DFT results

[transition-state theory on ωB97M-V//r2SCAN+rVV10] amorphous SiO2 with 4.1 OH per nm², trimethylaluminium adsorbed, 1.45 nm² cell, gas at 10 Pa (remark: not checked against measurements; one patch of a glass that a learned potential made; the slab has a lower form): log10 of the equilibrium fractional coverage by the intact molecule, ignoring reactions (250 °C) = -4.2